First-principles data

Compound & Space group & System & Theory & Remark & Result \\
\hline
SiGe & P-6m2 & at 1 GPa & SevenNet-0 (machine-learned potential) & - & volume per atom 21.7 Å^3/atom \\
SnGeSe2 & - & sheet & GLLB-SC & - & calculated min. direct gap 1.983 eV \\
cubic Rb$_{4}$Ca$_{3}$CdCl$_{12}$ & Im$\bar{3}$m & +1.5% uniaxial strain along [001] & PBEsol & - & calculated band gap E$_{g}$ 4.45 eV \\
PtCo3GeSi3 & Pm & - & PBEsol & doubtful & average DOS within approximately ±0.2 eV of the Fermi level 0.339 states/eV per atom \\
trigonal IrCuAl$_{3}$ & P3m1 & -2.4% biaxial strain in the (10-10) plane & PBE & - & c-axis lattice parameter 4.956 Å; density 7.365 g/cc; mean nearest-neighbour distance 2.452 Å; shortest Cu nearest-neighbour distance 2.435 Å; longest center-to-vertex distance in the Cu coordination polyhedron 2.886 Å; strain along the (10$\bar{1}$0) plane normal 1.784 % \\
orthorhombic Hf$_{2}$NbMoSi$_{4}$ & Pmmm & - & PW91 & doubtful: it includes the strain energy of another functional's geometry & formation energy from the elements -0.26 eV per atom \\
PtPdSi2 & Pmn21 & - & PW91 & - & average DOS within approximately ±0.2 eV of the Fermi level 0.233 states/eV per atom \\
monoclinic ordered Sc$_{0.25}$Al$_{0.75}$N & Cc & - & r2SCAN & doubtful: it includes the strain energy of another functional's geometry & formation energy from the elements -1.61 eV per atom \\